{"formula": "As1 Ba1 Cu1 S4", "sg": "I-4", "xc": "r2SCAN+rVV10 and r2SCAN", "wavenumber of the most intense infrared band [1/cm]": 287, "band strength A of the most intense IR absorption [km/mol]": 754, "total IR intensity [km/mol]": 1491, "highest polar LO phonon frequency [1/cm]": 389}
{"formula": "Ca2 Ge1 Pd3", "sg": "R-3m", "xc": "r2SCAN+SOC", "remark": "The undoped crystal's own electrons and holes change the coefficient by 10 μV/K or more up to 10²¹ per cm³ at 300 K, up to 10²¹ at 600 K and up to 10²¹ at 900 K, and the second set's often at heavier doping and lower temperature too. Those values, of which some even have their sign reversed, hang on the overlap, and on giving electrons and holes the same relaxation time", "conductivity-to-relaxation-time ratio (undoped, a direction, 300 K) [×10¹⁸ per Ω m s]": 250, "conductivity-to-relaxation-time ratio (undoped, a direction, 600 K) [×10¹⁸ per Ω m s]": 250, "conductivity-to-relaxation-time ratio (undoped, a direction, 900 K) [×10¹⁸ per Ω m s]": 250, "relaxation-time-normalized electrical conductivity of the undoped crystal parallel to the c axis at 300 K [×10¹⁸ per Ω m s]": 560, "relaxation-time-normalized electrical conductivity of the undoped crystal parallel to the c axis at 600 K [×10¹⁸ per Ω m s]": 560, "relaxation-time-normalized electrical conductivity of the undoped crystal parallel to the c axis at 900 K [×10¹⁸ per Ω m s]": 560}
{"formula": "Li2 O2", "sg": "C2/m", "xc": "r2SCAN meta-GGA", "electron Fröhlich coupling constant": 3.63, "electron polaron binding energy [meV]": 294, "αh": 5.28, "hole polaron binding energy [meV]": 436, "mean LO phonon frequency ωLO [meV]": 75}
{"formula": "Al1 Cu1 Se1 Te1", "sg": "Cc", "xc": "r2SCAN meta-GGA", "largest linear electro-optic coefficient [pm/V]": 2.77, "maximum electro-optic figure of merit n³r [pm/V]": 60.5, "maximum n³r/ε with ε along the applied field [pm/V]": 6.17}